First-principles data

HSE06+BSE run on 8H-SiC in P63mc, #186, at 7.5 GPa finished: RI at 589 nm (incl. excitons) = 2.705; vs measured: SiC (moissanite, P63mc) at ambient pressure: refractive index = 2.69 (single crystal)
rVV10 run on HgPbBr2I2 in C2/m, #12 finished: calculated smallest direct gap = 1.370 eV
PET-OMat-S (machine-learned potential) run on Ti2CuAs3 in P-4m2, #115 finished: atomic volume = 16.3 Å³/atom
EAM (force field) run on MoSi2-type AlAu2, +0.5% biaxial strain in the (001) plane (remark: without LO-TO splitting) finished: ω_max(Γ) = 227 1/cm